Calculated properties

optB86b-vdW on r²SCAN geometries run on rhodium aluminide (Pm-3m, No. 221), Li solute, rich limits set by the pure elements or spontaneous vacancies, ignoring other compounds (remark: the same calculation in r2SCAN missed its lab check; this route is in doubt) finished: equilibrium activation energy of diffusion by Rh vacancies, from its most stable site (Rh-rich) = 8.11 eV, equilibrium activation energy of diffusion by Rh vacancies, from its most stable site (Al-rich) = 3.27 eV